Computed values

Crystal  Symmetry  System  Method  Atomic volume [Å³ per atom]
Pb₅SnTe₆  C2/m  +2.25% biaxial strain in the (100) plane  r²SCAN+rVV10  34